Simulation summary

[DFT-PBE] SnSiC2 (P3m1), (11-20) facet, 5.0 Å thick layer: surface energy = 1.72 J/m²
[MACE-MPA-0 (machine-learned potential)] Mg6ZnCdS8 (P-1): volume = 18.0 Å³ per atom
[DFT-PBE] Hf2GeSiTe2 (P-4m2), Sn_Hf defect, on 1 of 8 sublattice sites: density of states within about 0.4 eV of the Fermi level = 0.270 states/eV per atom
[DFT (LDA)] Ca2SnO4 (Pbam), (100) surface, 8.6 Å film: computed smallest direct gap = 1.827 eV; vs measured: bulk Ca2SnO4 (Pbam): band gap 5.05 eV
[DFT-r2SCAN] LaLuCO (R3m), (11-20) facet, 7.1 Å thick layer: computed band gap = 0.86 eV
[DFT-r2SCAN] Ga4Al2AsP5 (P1): density = 3.760 g/cm³, mean distance to the nearest neighbour = 2.368 Å, lattice constant a = 6.705 Å, lattice constant b = 6.706 Å, lattice constant c = 7.463 Å, mean distance from P to its 4 nearest neighbours = 2.368 Å
[DFT-PBEsol] GdCo3Ni2 (P6/mmm): volume = 13.2 Å³ per atom
[BLYP] AuAlTe2 (P3m1), (11-20) surface, 8.8 Å film (remark: doubtful: it includes the strain energy of another functional's geometry): surface energy = -0.21 J/m²
[WC] WMoGe2Si2 (C2/m), (100) facet, 16.0 Å thick layer: density of states within about 0.2 eV of the Fermi level = 0.430 states/eV per atom
[DFT (LDA)] Ag2AlGaTe4 (I-4): electron effective mass = 0.05 electron masses
[DFT (LDA)] cubic Mo4GaS8, (001) facet, 14.5 Å thick layer (remark: doubtful: it includes the strain energy of another functional's geometry): surface energy = 0.73 J/m²
[PBE+D3] SnSi4C5 (Cm), Vac_Si× defect (site 4 of 4), supercell of 30 atoms: net spin moment of the cell = 2.011 μB, largest spin moment on one atom = 0.628 μB
[SCAN] WO3 (Cmcm), Vac_W× defect, 32-atom supercell, W-rich conditions (remark: doubtful: it includes the strain energy of another functional's geometry): formation energy = 13.98 eV
[DFT-r2SCAN] BN (F-43m) (remark: doubtful: it includes the strain energy of another functional's geometry): formation energy = -1.36 eV per atom; vs measured: formation enthalpy -266.8 kJ/mol, or -1.383 eV/atom (cubic (c-BN), 298 K, fluorine combustion calorimetry)
[HSE06@PBE] Na2LiN3O6 (Imm2), (010) facet, 10.3 Å thick layer: computed smallest direct gap = 4.480 eV
[DFT-PBEsol] Zr3Ta2C5 (C2/m), Na_Zr defect (site 2 of 2), on 1 of 9 sublattice sites (remark: doubtful: it includes the strain energy of another functional's geometry): substitution energy = 4.97 eV
[DFT-r2SCAN] Rb2Al2As2O7 (Imm2) (remark: doubtful): hole mass (harmonic mean over directions) = 2.378 m_e
[DFT-r2SCAN] InAlBi2 (Amm2), (010) surface, 12.1 Å film: surface energy = 0.31 J/m²
[PET-OMat-S (machine-learned potential)] TiTaNbMo3 (Cmm2): volume = 16.6 Å³ per atom
[DFT (LDA)] GaAl4P4As (Cm), (010) surface, 5.9 Å film: computed band gap = 0.38 eV
[revPBE] CuPt-type Ga2AsSb, (11-20) facet, 8.3 Å thick layer: ionization energy = 4.51 eV
[optB88-vdW] Pt6Li3Pd (Pm): computed band gap = 0.00 eV
[DFT-PBEsol] YGe2NbO8 (I-4): lattice constant a = 4.863 Å, lattice constant c = 10.68 Å
[PBE+U] La2FeAlO6 (R-3), neutral Fe vacancy, 40-atom cell: net spin moment of the cell = 12 μB, largest spin moment on one atom = 3.708 μB